TiMo4 in I4/m, (110) slab, 5.0 Å film by LDA (remark: doubtful: it includes the strain energy of another functional's geometry) -> surface energy per unit area 3.73 J/m²